Computed values

Task: estimate the r2SCAN result for sulfur on the phosphorus site at the undissociated screw dislocation in InP (indium phosphide) in F$\bar{4}$3m (Burgers vector 1/2⟨110⟩, line along ⟨110⟩, core structure: glide set, reconstructed with a double period, one defect per 16.7 Å of line) (remark: not checked against measurements).
Answer: core-site defect level (+1/-1) above bulk E$_v$ 0.81 eV

Task: estimate the r2SCAN result for undissociated screw dislocation with interstitial Hf at its core, in Si (silicon) in Fd$\bar{3}$m (Burgers vector 1/2⟨110⟩, line along ⟨110⟩, core structure: glide set, reconstructed with a double period, one defect per 15.4 Å of line) (remark: not checked against measurements).
Answer: (+1/0) transition level above the bulk valence band maximum for the defect in bulk material 0.63 eV and (0/-1) transition level above the bulk valence band maximum for the defect in bulk material 0.72 eV

Q: What does r2SCAN give for Cd_Al substitutional defect at a 30° Shockley partial with Al core in AlSb (aluminum antimonide) in F$\bar{4}$3m (Burgers vector 1/6⟨112⟩, line along ⟨110⟩, glide plane (111), core structure: glide set, with its core atoms paired along the line, one defect per 17.5 Å of line) (remark: not checked against measurements; includes the potential of a charged line, which depends on the cell)?
A: The core-site defect level (+1/-1) above bulk E$_v$ is 0.56 eV.

Q: What does r2SCAN give for V_As at the As core of the vacancy-type Frank partial in GaAs (gallium arsenide) in F$\bar{4}$3m (Burgers vector 1/3⟨111⟩, line along ⟨110⟩, fault plane (111), lowest core structure found, one defect per 16.0 Å of line) (remark: not checked against measurements)?
A: The (+1/-1) transition level above the bulk valence band maximum for the defect in bulk material is 0.57 eV and the (-1/-3) transition level above the bulk valence band maximum for the defect in bulk material is 0.81 eV.